Simulation summary

monoclinic Al5Ga3P7Sb (Cm) / DFT-PBE / theoretical Eg 0.51 eV
monoclinic HfZrO4 (HZO) (C2/m) / HSE06@PBE / theoretical Eg 6.09 eV
Hf2Au (I4/mmm), (110) surface, 4.5 Å film / WC / theoretical Eg 0.00 eV
cubic ScAgCdAl intermetallic (F-43m), (110) slab, d_slab = 7.0 Å / DFT-PBEsol / theoretical Eg 0.00 eV
In2GaAl3P6 (P31m) / TPSS / theoretical Eg 1.62 eV
alpha-quartz silica (0001) (P3121), d_slab = 5.5 Å / DFT-PBE / theoretical Eg 3.95 eV; vs experimental value: bulk SiO2 (quartz, P3121): band gap = 9.0 eV (approximate)
FeB-type titanium monosilicide (001) (Pnma), d_slab = 9.9 Å / rev-vdW-DF2 / theoretical Eg 0.00 eV; vs experimental value: bulk TiSi (Pnma): band gap = 0 eV (metallic, no gap)
Pt8Si3Ge (I4/mmm) / DFT-PBEsol / theoretical Eg 0.00 eV
orthorhombic Zr3TiGe4Si4 (C222) / r2SCAN+rVV10+SOC / theoretical Eg 0.00 eV
orthorhombic TiPtSiGe (010) (Pmc21), d_slab = 6.5 Å / DFT-r2SCAN / theoretical Eg 0.00 eV
orthorhombic AlSb (aluminum antimonide) (Cmcm), (100) slab, d_slab = 10.9 Å / DFT-PBEsol / theoretical Eg 0.00 eV; vs experimental value: bulk AlSb (F-43m): band gap = 1.6 eV (300 K)
cubic gallium phosphide / PBE0@PBE / theoretical Eg 2.86 eV; vs experimental value: band gap = 2.27 eV